First-principles data

Q: What does r²SCAN give for KNaMnH₆ (F4̄3m)?
A: The net moment is 0.3 μB per atom.

Q: What does GGA-PBEsol give for a CoPt₅(101) slab (P4/mmm) (slab thickness = 10.6 Å)?
A: The net moment is 0.5 μB per atom.

Q: What does GGA-PBEsol give for an YbFe₂Ge₂(100) slab (I4/mmm) (slab thickness = 7.7 Å)?
A: The net moment is 0.6 μB per atom.

Q: What does HSE give for Ni₃PdCu (Cmcm)?
A: The net moment is 0.6 μB per atom.

Task: estimate the GGA-PBEsol result for Ca₂MnV₂O₈ (C2/m).
Answer: net moment 0.4 μB per atom

Task: estimate the r2SCAN+rVV10 result for an isolated sheet of CrSeBr (P3m1) (2 ML).
Answer: net moment 1.0 μB per atom

Q: What does HSE give for FeNb2Te6 (C2/m)?
A: The net moment is 0.3 μB per atom.

Q: What does GGA-PBEsol give for a NpAsS(100) slab (P4/nmm) (slab thickness = 9.5 Å)?
A: The net moment is 1.2 μB per atom.

Q: What does GGA-PBEsol give for Li₂Sc₂TiRu₃O₁₂ (P1)?
A: The net moment is 0.1 μB per atom.

Task: estimate the r²SCAN result for a ZrRuFeSn(110) slab (F4̄3m) (slab thickness = 4.4 Å).
Answer: net moment 0.5 μB per atom

Q: What does GGA-PBEsol give for a Ta₂VFe₃(101̄0) slab (P6₃/mmc) (slab thickness = 8.4 Å)?
A: The net moment is 0.5 μB per atom.

Q: What does r2SCAN+rVV10 give for an isolated sheet of HfCrS₂Te₂ (P2/m) (1 ML)?
A: The net moment is 0.4 μB per atom.